{"formula": "c-elemental silicon", "case": "Al–Cr defect pair (Al_Si–Cr_i), charge +1, spin 2, about Cs symmetry, nucleus: Si with 4 Si at 2.33 to 2.41 Å and 1 Cr at 2.55 Å, 2.55 Å from the atom with the most spin", "xc": "DD-PBE0 on HSE06 geometries", "remark": "the isotropic part lacks core polarization", "isotropic ²⁹Si hyperfine coupling a [MHz]": 8.02, "axial ²⁹Si hyperfine coupling b (A∥ = a + 2b) [MHz]": 0.83}